DFT results

Compound & Symmetry & Method & Smallest principal plasma frequency [eV] & Maximum plasma frequency over all directions [eV] & Root mean square Fermi velocity [10⁵ m/s] & ρ$_{0λ}$ [10⁻¹⁶ Ω m²] & Resistivity times electron mean free path along the axis where the product is smallest [10⁻¹⁶ Ω m²] & Resistivity times electron mean free path along the axis where the product is largest [10⁻¹⁶ Ω m²] \\
\hline
MoNiP2 & P63/mmc & DFT (r2SCAN) & 3.34 & 3.51 & 4.78 & 20.8 & 20.1 & 21.2 \\